Simulation summary

Formula  Symmetry  Case  Method  Remark  Result
Q³ α-cristobalite SiO2(101) surface (4.9 SiOH nm⁻²)  -  band of the bend of OH bonded to Si (mixed with the Si-O stretch of OH bonded to Si; the 3rd highest in wavenumber of 4 such; one mode per cell) at the reacting site after the step O-H* + Si(nPr)(OMe)3 → O-Si(nPr)(OMe)2* + MeOH, cell area 1.6 nm²  DFT (PBEsol)  not checked against measurements; the product may have lower forms; rough, from few k-points  infrared intensity (per cell, summed over both in-plane directions) 4.2 km/mol
reaction Rh(EtCp)(chd)* → Rh(chd)* + (EtCp)* on Rh(111) precovered with 7.6 CO per nm²  -  1.57 nm² cell, chd: 1,3-cyclohexadiene  optB88-vdW//rev-vdW-DF2  the same calculation in rev-vdW-DF2 missed its lab check on clean surfaces' barriers; a lower path may have been missed; any barrier to entering the layer is left out; DFT didn't follow the whole path  energy of the transition state relative to the gas-phase reactant -1.86 eV
vacuum-separated HfO2 (100) slab containing 5 cation planes and constructed from the antipolar orthorhombic structure (space group Pbca)  -  orientation given in the axes of a 10.0 × 5.2 × 5.0 Å cell, both faces clean  r2SCAN on r2SCAN+rVV10 geometries  not checked against measurements; it may have no barrier to the lower form; only metastable  surface energy (mean of both faces) 2.18 J/m²; energy relative to the bulk monoclinic (P21/c) phase 758.2 meV per cation; magnitude of the difference between its faces' vacuum levels 0.23 eV
GaN(10-10) clean surface  -  reaction AlCl3(g) → AlCl2* + Cl* (dissociative adsorption; AlCl2 goes to the N atom and Cl to the Ga atom) at two top atoms that face each other across a trough (bare Ga and bare N), 1.32 nm² surface cell  ωB97M-V//r2SCAN+rVV10  r2SCAN+rVV10 missed its lab check on barriers  activation barrier (from the adsorbed state) 0.26 eV; transition-state energy (relative to the separated reactants) -3.28 eV; reverse barrier (from an intermediate) 0.17 eV
the reaction Ir(cyclo[CCHCHCHCH])(cod)* → Ir(cod)* + cyclo[CCHCHCHCH]* on Ir(211)  -  cod: 1,5-cyclooctadiene  harmonic transition-state theory on optB88-vdW//rev-vdW-DF2  the same calculation in rev-vdW-DF2 missed its lab check on barriers; an adsorbate's ring lies on the surface, and has nearly left its metal; no saddle, and the path may rise further  log10 of the forward rate constant in s⁻¹ (200 °C) 6.5; log10 of the forward rate constant in s⁻¹ (300 °C) 7.6; log10 of the forward rate constant in s⁻¹ (400 °C) 8.4
AlN(10-10), with one NH2 on each top Al and one H on each top N  -  band of the Al-N stretch of NH bonded to Al and Mo (mixed with the Mo-N stretch of NH bonded to Al and Mo; one mode per cell) at the reacting site after the step N-H* + MoO2Cl2 → N-MoO2Cl* + HCl, 0.9 nm² cell  r2SCAN+rVV10  the product may have lower forms  mean length of the stretching bonds 1.842 Å; Cartesian force constant between the bond's two atoms (along the bond) 12.5 eV/Å²; share of the named motion in the band 37 %
aqueous half-reaction [WO2F3(H2O)]⁻ + H⁺ + e⁻ → [WOF3(OH)(H2O)]⁻  -  -  ωB97M-V/C-PCM//B3LYP-D4 with no outer waters  the same calculation in ωB97M-V/SMD missed its lab check  standard reduction potential vs SHE -0.40 V
reaction MoO2(acac)2(g) + Al(CH3)3(g) → Mo(s) + Al(acac)(CH3)2(g) + 1/2 CH3C(O)CHCCH2(g) + 7/2 HCHO(g)  -  acac: acetylacetonate  optB88-vdW//rev-vdW-DF2  this method missed its lab check, putting depositions too far uphill  electronic reaction energy 4.35 eV; reaction free energy with each gas at 1 bar (200 °C) 1.82 eV; reaction free energy with each gas at 1 bar (300 °C) 1.36 eV; reaction free energy with each gas at 1 bar (400 °C) 0.90 eV
monoclinic ZrO2  P21/c  Ti on Zr's site next to Y on Zr's site, charge 0, spin 1/2, about C1 symmetry, nucleus: Y with 7 O at 2.16 to 2.47 Å, part of the defect, 4.61 Å from the atom with the most spin  HSE06 hybrid DFT  a lower, rearranged state exists; the isotropic part lacks core polarization  principal ⁸⁹Y hyperfine value (smallest in size) -3.56 MHz; principal ⁸⁹Y hyperfine value (middle in size) -3.59 MHz; principal ⁸⁹Y hyperfine value (largest in size) -6.83 MHz
step in which adsorbed Hf(NH)I2 and adsorbed H react to give adsorbed Hf(NH)I and adsorbed HI on Hf/N-terminated HfN(100)  -  -  r2SCAN+rVV10//rev-vdW-DF2  the same calculation in rev-vdW-DF2 missed its lab check; a lower minimum lies just before the saddle; the saddle is mainly another motion than the bond's breaking; a reactant or product has no intact minimum  activation barrier from the separately adsorbed reactants 3.43 eV
clean (0001) surface of β-Si3N4  -  Mg atom (in C5H5Mg; bonded to 2 C, and to 3 N and Si of the surface) of reacted MgCp2 (split into C5H5Mg (on N and Si) and C5H5 (on Si)), surface concentration Γ = 0.67 nm⁻²  HSE06 ΔSCF on r2SCAN+rVV10 geometries  not checked against measurements; the surface is metastable, as it has a lower form; other products may be lower  core-level Mg 2p3/2 binding-energy shift (relative to Mg bonded to 10 C in gaseous MgCp2) -0.44 eV
otherwise H-passivated 4H-SiC (11-20) surface  -  reaction SiCl2(g) + CH3* → CH2(SiHCl2)* (insertion in a surface bond) at a surface Si atom, H on an adjacent C atom, 1.07 nm² surface cell  r2SCAN+rVV10  -  Si-C distance at the transition state (a bond that the reaction forms) 2.25 Å; Si-H distance at the transition state (a bond that the reaction forms) 1.49 Å; C-H distance at the transition state (a bond that the reaction breaks) 1.65 Å; lower bound on the transition state's imaginary frequency 1259 cm-1
Si(111), with one H on each top Si atom, then modified (H replaced by Br: 0.9 per nm²)  -  recoil ejection of SiBr from the surface, kick along the outward normal to the group SiBr as a whole, which has 3 Si-Si bonds to the surface and whose Si lies 2.26 Å below the highest atom, 1.15 nm² cell at 0 K, one trajectory after a recoil of 18.78 eV  r2SCAN molecular dynamics  -  rise of the SiBr (at 73.42 fs) 3.52 Å; rise of the SiBr (at 87.69 fs) 4.08 Å; rise of the SiBr (at 100.46 fs) 4.57 Å
gas-phase dissociative ionization e⁻ + YCl2(NHtBu) → YCl2 + NHtBu⁺ (rearranged) + 2 e⁻  -  -  r2SCAN-D4//ωB97X-D3(BJ)  not checked against measurements  thermochemical threshold energy at 0 K 8.98 eV
alpha-aluminum(III) oxide  R-3c, rhombohedral  complex formed by a missing O atom and a La-on-Al substitution, total spin moment of 0 μB in the 0 charge state and 1 μB in the -1 charge state  r2SCAN meta-GGA  -  mass-weighted displacement ΔQ between the charge states (0/-1) 2.15 amu^½ Å; largest displacement of an atom between the charge states (0/-1) 0.15 Å
fluorinated hexagonal wurtzite (P6_3mc) ZnO(10-10) with 11.9 F/nm²  -  ligand transfer F* + B(OCH3)3 → OCH3* + BF(OCH3)2, which hands OCH3 to a top Zn atom (originally bonded to 4 F and 1 O), 1.34 nm² surface cell  rev-vdW-DF2//r2SCAN+rVV10  r2SCAN+rVV10 missed its lab check on barriers; a higher saddle may lie on the way; a lower path may exist; the saddle covers only a later part of the step; the surface is metastable, as it has a lower form  transition-state energy (relative to the separated reactants) -0.28 eV
pristine palladium (111) substrate  -  C atom (in C2H6N; bonded to 3 H and N; one of 2 alike) of the adsorbed product of the step Ti(NMe2)4 → Ti(NMe2)3* + NMe2*, surface concentration Γ = 0.95 nm⁻²  r2SCAN ΔSCF on r2SCAN+rVV10 geometries  not checked against measurements; the product may have lower forms  core-level C 1s binding-energy shift (relative to C bonded to 3 H and N in gaseous Ti(NMe2)4, a mean over 8 such atoms, after adding the adsorbate-free surface's work function) -0.55 eV; initial-state part of the C 1s shift (relative to C bonded to 3 H and N in gaseous Ti(NMe2)4, a mean over 8 such atoms, after adding the adsorbate-free surface's work function) 1.85 eV; final-state (screening) part of the C 1s shift (relative to C bonded to 3 H and N in gaseous Ti(NMe2)4, a mean over 8 such atoms, after adding the adsorbate-free surface's work function) -2.40 eV
amorphous multicomponent oxide with In, Ga and Zn cations in a mole ratio of 2:3:1  -  In atom (bonded to 6 O; to 5 O without the defect; 3.79 Å from the defect) at interstitial H (charge -1; as H on metal; nearest metals In at 1.7 Å, In at 3.0 Å, Ga at 3.1 Å, Ga at 3.3 Å and Ga at 3.6 Å)  LAK on r2SCAN geometries  such values missed their lab check, which had only other elements; a learned potential made the glass; usually not the lowest form at this charge  quadrupole coupling C_Q of ¹¹⁵In -314 MHz
monoclinic gallium sesquioxide  -  complex formed by a Li-on-Ga substitution and a Hf-on-Ga substitution, charge +1, spin 1, on the Ga site with 4 O at a mean 1.84 Å and the Ga site with 6 O at a mean 2.00 Å, about C1 symmetry, nucleus: Hf with 6 O at 2.02 to 2.15 Å, part of the defect, 4.85 Å from the atom with the most spin  r2SCAN on HSE06 geometries  -  net spin on the atom (in its Voronoi cell) 0.000 electrons
Ti (titanium)  P6_3/mmc, hexagonal  free-standing (10-10) nanofilm (thickness 1.78 nm), thickness 14 atomic layers, two Ti-terminated surfaces, each cut 0.85 Å above the underlying layer, T = 300 K, I ∥ [0001]  PBEsol on rescaled r2SCAN geometries  not checked against measurements; functionals differ widely on its moments  ballistic conductance per width 12.2 G₀/nm; ballistic conductance per cross-sectional area 0.536 ×10¹⁵ S/m²; ratio to the bulk's ballistic conductance per area 0.725; ratio to the bulk's conductivity (at the same constant relaxation time) 0.460; share of the ballistic conductance in the majority spin channel 53 %
reaction Ru(CH2CHCH2)2(cod)* → Ru(CH2CHCH2)(CH2CCH2)(cod)* + H* on Ru(0001) precovered with 7.5 CO per nm²  -  1.59 nm² cell, cod: 1,5-cyclooctadiene  r2SCAN+rVV10//rev-vdW-DF2  the same calculation in rev-vdW-DF2 missed its lab check on clean surfaces' barriers; the clean surface's value is doubtful; it binds differently on the clean surface  energy of the transition state less that on the clean surface, both relative to the gas 0.05 eV